Computed values

| Formula | Space group | System | Functional | Remark | Result |
|---|---|---|---|---|---|
| iron-doped ZrO2 in the polar Pca2_1 phase, Fe on 12.5% of cation sites with compensating V_O on 3.12% of O sites | - | no applied stress, random alloy modelled by one Zr28Fe4O62 SQS, single-domain, axis convention: 1 the longest axis, 3 parallel to P on the fluorite-referenced branch | hybrid DFT (HSE06) | not checked against measurements; the polar phase is strongly distorted | elastic modulus C11 286 GPa; elastic modulus C22 359 GPa; elastic modulus C33 361 GPa; elastic modulus C23 122 GPa; elastic modulus C13 79 GPa; elastic modulus C12 112 GPa |
| SnO2 (tetragonal, P42/mnm) with 6.25% As occupancy of the Sn site (1.7×10²¹ cm⁻³) | - | regularly spaced neutral dopants, constrained to the pristine r2SCAN cell, no SO coupling | HSE06 on r²SCAN geometries | not checked against measurements | spectral weight retained by the unfolded band at EF 60 %; relative As weight in the band's Fermi-surface states 19 %; fraction of the band on the replaced host atom prior to doping, at the Fermi surface 3.3 % |
| C | Fd-3m | Ce on C's site, neutral, 1e20 defects/cm³ | PBEsol (partly with r²SCAN force constants) + T-matrix and Boltzmann transport | the same calculation in r2SCAN missed its lab check; from a small supercell, whose images affect the defect strongly | lattice thermal conductivity κL at 200 K 411 W m-1 K-1; lattice thermal conductivity κL at 400 K 376 W m-1 K-1; lattice thermal conductivity κL at 600 K 349 W m-1 K-1 |
| amorphous InGaZnO4 generated with a cooling rate of 3 K/ps | - | O atom (neighbours Ga at 1.94 Å (which has 5 O), Zn at 2.00 Å (4 O), Zn at 2.00 Å (4 O), Ga at 2.05 Å (4 O); 2.39 Å from the defect) at interstitial H (charge -1; as H on metal; nearest metals Ga at 1.7 Å, Zn at 1.9 Å, Ga at 2.4 Å, Ga at 2.6 Å and Ga at 3.2 Å) | LAK on r²SCAN geometries | such values missed their lab check; a learned potential made the glass; usually not the lowest form at this charge | electric quadrupole coupling constant C_Q of the O-17 nucleus 1.86 MHz; ηQ 0.84 |